Calculated properties

amorphous SiO<sub>2</sub> with 4.1 OH/nm², MoCl5 adsorbed on a full inhibitor layer of (tert-butyl)(dimethylamino)dimethylsilane (bound by SiMe2(tBu)(NMe2) + H* → SiC6H15* + C2H7N; 2.1 per nm²), less one molecule per cell,, lateral cell area 1.45 nm², under 10 Pa of gas / transition-state theory on rev-vdW-DF2//r2SCAN+rVV10 (remark: not checked against measurements; one patch of a glass that a learned potential made; the slab has a lower form; with estimated vibrations) / log10 of the equilibrium fractional coverage by the intact molecule, ignoring reactions (400 °C): -9.3